DFT results

Task: estimate the GGA-PBEsol result for Ti4PtNiAl6 (Imm2).
Answer: DOS near EF (about ±0.4 eV) 0.708 states/eV per atom

Task: estimate the GGA-PBEsol result for Rh2NbMg (Fm-3m) (using the MgNbFe2 cell parameters).
Answer: DOS near EF (about ±0.2 eV) 0.679 states/eV per atom, mean Fermi speed 3.320 10⁵ m/s, C11 325.6 GPa, C12 340.8 GPa and C44 131.9 GPa

Task: estimate the r²SCAN result for Pb3Si3N8 (P-6) (-0.8% equibiaxial strain in (0001)).
Answer: calculated Eg (direct) 0.425 eV

Q: What does r²SCAN give for Na2ThSb2 (P-3m1)?
A: The volume per atom is 32 Å3/atom.

Q: What does mTASK give for Sn3SSe3Te2 (P3m1) (P3m1-type order, 12% pairs of dissimilar atoms)?
A: The DOS near EF (about ±0.4 eV) is 0.153 states/eV per atom.

Q: What does vdW-DF2 give for AuNi2IO6 (R3) (on the lattice of AgNi2IO6)?
A: The DOS near EF (about ±0.2 eV) is 0.617 states/eV per atom and the spin polarisation of the electronic states near the Fermi level is -45.13 %.

Task: estimate the revTPSS result for Y2NiSnO6 (P4/mmm) (remark: doubtful).
Answer: largest local magnetic moment (spin contribution) 1.442 μB

Task: estimate the r²SCAN result for Nb2TiTa2C5 (R3m) (at 8 GPa).
Answer: DOS near EF (about ±0.2 eV) 0.289 states/eV per atom

Task: estimate the r²SCAN result for MoSr3Se6 (C2/m).
Answer: E_f -1.3 eV per atom

Task: estimate the r²SCAN result for InCoRe (I4mm).
Answer: volume per atom 15 Å3/atom

Q: What does PBEsol+SOC give for FeNi3S4 (P-43m)?
A: The DOS near EF (about ±0.2 eV) is 0.582 states/eV per atom, the largest local magnetic moment (spin contribution) is 0.647 μB and the maximum absolute m_orb over all atomic sites is 0.009 μB.

Q: What does r2SCAN+D3(BJ) give for HfPtSe4 (P1)?
A: The volume per atom is 24 Å3/atom.